Calculated properties

## Al2Tl4Mg2Ca [C2/m]
r2SCAN results
reflectance at 589 nm: 74.48 %
optical constant n at 589 nm: 2.252
extinction coefficient at 589 nm: 4.971
optical constant n at 193 nm: 0.322
extinction coefficient at 193 nm: 1.802

## CuBaAs [I41md]
r2SCAN results
unit-cell edge length a: 4.465 angstrom
lattice constant c: 14.99 angstrom
density: 6.133 g/cm3
nearest-neighbor distance averaged over all atoms: 2.780 angstrom
minimum nearest-neighbour distance: 2.507 angstrom

## Sr2CoB2O6 [C2/m], Lu substituting for Sr, 1 in 6
r²SCAN+rVV10 results
remark: not the ground state
total spin moment per cell: 8 Bohr magnetons
maximum site-projected spin moment: 2.482 Bohr magnetons

## Pd2AsTe(11-20) [P-6m2], 9.9 Å slab
r2SCAN results
nearest-neighbor distance averaged over all atoms: 2.575 angstrom
film thickness (nucleus to nucleus): 8.235 angstrom
minimum nearest-neighbour distance: 2.468 angstrom

## Fe2B [I4/mcm], gallium-on-boron substitution (Ga_{B}), x_Ga = 25%
LDA results
density of states within about 0.4 eV of the Fermi energy: 0.924 states/eV per atom
spin polarization ratio near the Fermi energy: -11.77 %
total spin moment per cell: 13.69 Bohr magnetons
maximum site-projected spin moment: 1.704 Bohr magnetons

## BiIn5Mg2(100) [Pbam], 13.6 Å slab
PBEsol results
density of states within about 0.2 eV of the Fermi energy: 0.460 states/eV per atom

## Bi4GaCa2 [I4/mmm], neutral calcium-on-bismuth antisite (Ca_{Bi}), 28-site supercell, all Δμ = 0 relative to the elemental phases
SevenNet-0 (machine-learned potential) results
formation energy E_f: -0.6 eV

## RuY2Ca(110) [P4/mmm], 4.8 Å slab
HSE06 results
work function: 3.1 eV

## Al2Ga5N5AsP [Cm]
r2SCAN results
average nearest-neighbor distance around P (CN = 4): 2.285 angstrom
average nearest-neighbor distance around As (CN = 4): 2.345 angstrom

## AlInN2 [Pmm2], cadmium-on-indium substitution (Cd_{In}) (site 1 of 2), substitution level 1/12
PBEsol results
remark: doubtful: the moment doesn't fit the electron count, so bands are partly filled on this k-mesh
total spin moment per cell: 0.777 Bohr magnetons
maximum site-projected spin moment: 0.149 Bohr magnetons

## IrB(100) [P4/nmm], 12.8 Å slab
r2SCAN results
density of states within about 0.2 eV of the Fermi energy: 0.367 states/eV per atom

## Cu3GaOs4La2C2 [I4mm]
PET-MAD-S 1.6 (machine-learned potential) results
ΘD (elastic): 319.7 K

## Y3O [P6322], neutral C interstitial, 24-atom cell, Y-rich
MS-B86bl results
remark: doubtful: it includes the strain energy of another functional's geometry
formation energy E_f: -0.6 eV

## Sn2Pb5Se7 [C2/m], phosphorus-on-selenium substitution (P_{Se}) (site 4 of 4), substitution level 1/14
GAM results
remark: doubtful: the cells may differ in a second way, such as a distortion that only some of them made, so their differences needn't come from the stated change
ΔE_sub: 1.7 eV

## KTlSe3 [Cmc21], Zn substituting for Tl, 1 in 8
r²SCAN+SOC results
calculated energy gap between occupied and unoccupied states: 0.000 eV

## Ti2C [I41/amd], Sb substituting for Ti, 1 in 16
SevenNet-0 (machine-learned potential) results
ΔE_sub: 1.6 eV